| compound | symmetry | case | theory | remark | result |
|---|---|---|---|---|---|
| ordered Cd0.875Zn0.125S | P3m1, No. 156 | +1.6% biaxial strain in the (11-20) plane | DFT (PBEsol) | - | hole mass (harmonic mean over directions) 0.334 m_e; energy relative to the unstrained cell 3.149 meV/atom; mean in-plane stress, positive in tension 1.436 GPa |
| Bi2AlFeO6 | Amm2 | - | WC | - | hole mass (harmonic mean over directions) 2.768 m_e; largest spin moment on one atom 3.812 μB |
| Cs2 F1 I1 | P4/mbm, No. 127 | - | vdW-DF-C09 | - | hole mass (harmonic mean over directions) 0.704 m_e |
| delafossite AgTaN2 | - | +2% biaxial strain in the (0001) plane | r2SCAN meta-GGA | - | hole mass (harmonic mean over directions) 0.342 m_e; energy relative to the unstrained cell 13.04 meV/atom; mean in-plane stress, positive in tension 7.747 GPa |
| ordered Ga0.375Al0.625N | Cm, No. 8 | - | DFT (PBE) | - | hole mass (harmonic mean over directions) 0.634 m_e |
| rock salt YbO | - | - | DFT (PBE) | 4f levels left out | hole mass (harmonic mean over directions) 0.671 m_e |
| Al1 Cu2 O4 Sc1 | C2/m, No. 12 | on the lattice of Cu2InAlO4 | DFT (PBE) | doubtful | hole mass (harmonic mean over directions) 6.204 m_e |
| ordered Mg2Hf0.5Ti0.5S4 | P2221, No. 17 | - | r2SCAN meta-GGA | - | hole mass (harmonic mean over directions) 0.757 m_e |
| SnGeO4 | P21/c | -0.5% biaxial strain in the (001) plane | DFT (PBE) | - | hole mass (harmonic mean over directions) 1.486 m_e; energy relative to the unstrained cell 0.652 meV/atom; mean in-plane stress, positive in tension -1.520 GPa |
| ordered SnHf0.5Zr0.5O3 | P4/mmm, No. 123 | - | DFT (PBEsol) | doubtful | hole mass (harmonic mean over directions) 0.373 m_e |
| A-type Gd2O3 | - | -1% biaxial strain in the (0001) plane | r2SCAN meta-GGA | - | hole mass (harmonic mean over directions) 1.018 m_e; largest spin moment on one atom 6.751 μB; energy relative to the unstrained cell 2.730 meV/atom; mean in-plane stress, positive in tension -2.895 GPa |
| ordered Cd0.2Zn0.8S | R3m, No. 160 | - | WC | - | hole mass (harmonic mean over directions) 0.491 m_e |
| rutile GeO2 | P42/mnm, No. 136 | at 3 GPa | PBE+SOC | - | hole mass (harmonic mean over directions) 1.304 m_e |
| Li2PdS2 | Immm | - | DFT (PBEsol) | doubtful | hole mass (harmonic mean over directions) 1.208 m_e |
| ordered CdS0.5Se0.5 | Cm, No. 8 | +4.5% shear strain between [100] and [010] | DFT-LDA | - | hole mass (harmonic mean over directions) 0.191 m_e; energy relative to the unstrained cell 2.480 meV/atom; shear stress 0.681 GPa |
| Al1 B5 N6 | Amm2, No. 38 | at 1.5 GPa | PBE+D3(BJ) | doubtful | hole mass (harmonic mean over directions) 1.125 m_e |
| Cd3 Mg4 O7 | Imm2, No. 44 | -0.5% uniaxial strain along [010] | DFT-LDA | - | hole mass (harmonic mean over directions) 1.309 m_e; energy relative to the unstrained cell 0.095 meV/atom; uniaxial stress, positive in tension -0.475 GPa |
| ordered Ga0.75Al0.25N | Pm, No. 6 | at 10 GPa | PBEsol+D3 | - | hole mass (harmonic mean over directions) 0.525 m_e |
| Sb4Se3Te3 | - | sheet | LAK | - | hole mass (harmonic mean over directions) 0.373 m_e |
| Cd1 Li6 O4 | P42/nmc, No. 137 | - | DFT (PBE) | - | hole mass (harmonic mean over directions) 1.697 m_e; shear modulus (Hill average) 31.83 GPa; Young's modulus (Hill average) 84.14 GPa; elastic constant C11 125.6 GPa; elastic constant C12 69.25 GPa |
| Al1 Ga1 O3 | Pnma, No. 62 | - | r²SCAN+rVV10 | - | hole mass (harmonic mean over directions) 1.781 m_e |
| Al2 B3 Ga1 N6 | P-6m2, No. 187 | - | DFT-LDA | - | hole mass (harmonic mean over directions) 0.540 m_e |
| ScLuO3 | P3m1 | - | WC | - | hole mass (harmonic mean over directions) 0.848 m_e |
| ordered MgS0.5Se0.25Te0.25 | R3m, No. 160 | - | DFT (PBE) | - | hole mass (harmonic mean over directions) 0.469 m_e |